ordered Hf0.5Zr0.5O2 (Pc), Mg-on-Hf substitution neighboring a vacant O site (MgHf–VO), O site, 2 Hf + 1 Zr neighbours at a mean 2.11 Å, net moment 0 μB at charge +2 and 1 μB at charge +1 by HISS (remark: a lower electronic state was found; one charge is never the lowest (negative U); one vibration describes it poorly; such values missed their lab check) → Huang–Rhys factor S for relaxation in charge state +2 from the geometry of charge state +1 51, effective mode energy in charge state +2, one-dimensional +2/+1 configuration coordinate 70 meV, Huang–Rhys factor S for relaxation in charge state +1 from the geometry of charge state +2 140, effective mode energy in charge state +1, one-dimensional +2/+1 configuration coordinate 30 meV